Calculations on the etch step (*Si)2(*SiCl)Si• + SF6(g) → (*Si)2(*SiCl)SiF + SF5(g) (the dangling bond taking F from SF6) on Si(100)-(2×1), with one Cl on each dimer atom (1.18 nm² cell) with HSE06-D3(BJ)//r2SCAN+rVV10 (remark: this method missed its lab check on barriers; semilocal DFT tends to lower or remove radicals' barriers) yield a forward barrier from the adsorbed state of 0.62 eV, a transition state energy E_TS referenced to the free reactants of 0.39 eV, an E(TS) − E(adsorbed products) of 1.94 eV and an overall reaction barrier, taken as the greatest climb from any state to a later one on the energy profile including desorption of 0.62 eV.

Calculations on the reaction Mo(NtBu)2(NMe2)* + H2 → MoH(NtBu)2* + HNMe2 on methylated amorphous SiO2 (a model of SiOCH), with 2.8 Si-CH3 and 1.4 OH per nm², carrying the product of O-H* + Mo(NtBu)2(NMe2)2 → O-Mo(NtBu)2(NMe2)* + HNMe2 (A = 1.45 nm² per cell) with rev-vdW-DF2//r2SCAN+rVV10 (remark: not checked against measurements; one patch of a glass that a learned potential made; the reference surface relaxed to a lower form; the slab may have a lower form) yield an activation energy E_a referenced to the adsorbed state of 1.35 eV, a ΔE_TS (vs. separated reactants) of 1.29 eV, a reaction energy from the separated reactants to the adsorbed products of -0.24 eV, an overall energy change of reaction from isolated reactants to isolated products of 0.79 eV and a gaseous product desorption energy of 1.03 eV.